Calculated properties

When the band of the rock of CH3 bonded to Si (mixed with the antisymmetric Si-C stretch of CH3 bonded to Si; the 3rd highest in wavenumber of 3 such; 2 modes per cell) at the reacting site after the step SiMe3(NMe2) → SiMe3* + NMe2* on adsorbate-free α-quartz SiO$_{2}$(0001) closed by ≡Si-O-Si≡ bridges (in-plane cell area of 1.4 nm²) is calculated with GGA-PBEsol (remark: not checked against measurements; the product may have lower forms), the IR band intensity per simulation cell (electric field along the surface normal) is 0.0 km/mol.